First-principles data

AgAu (Fd-3m) by DFT (r2SCAN) => E_f -0.06 eV/atom; vs expt.: Ag0.5Au0.5 (alloy, Fm-3m): formation enthalpy = -0.95 kcal/mol, or -0.0412 eV/atom (solid solution)
La2NPtZn (P4/mmm) by hybrid DFT (HSE06) => V/N 20.7 Å^3/atom
C3Si2Ti (P3m1), at 15 GPa by DFT (r2SCAN) => lattice parameter along the a axis 3.084 Å, lattice parameter c 15.34 Å, density 3.682 g/cm3, mean nearest-neighbour (NN) spacing 1.877 Å, distance from silicon to the closest atom in its first coordination shell 1.822 Å, longest Si–neighbour distance in the first coordination sphere 1.878 Å
CuGdO2 (P6_3/mmc) by HSE06+SOC => theoretical electronic band gap 3.82 eV